Computed values

Compound	Case	Theory	Phenolic O–Ge bond distance [Å]	Ge–OH2 bond length [Å]
aqueous [Ge(C6H4O2)(H2O)]	trigonal pyramidal, singlet, ligand bound by 2 phenolic O; ligand, in any protonation state: catecholate	B3LYP-D4/C-PCM with no outer waters	1.897	2.272